Simulation summary

With r2SCAN meta-GGA, we obtain for interstitial P in ZrSi2 [Cmcm] (another low site, P takes a site of Si and pushes that atom out, P next to 3 Si and 4 Zr, host Si displaced off the lattice sites, 0.36 Å from the nearest ideal Si site) a nearest P–Si separation of 2.30 Å and a nearest P–Zr separation of 2.63 Å.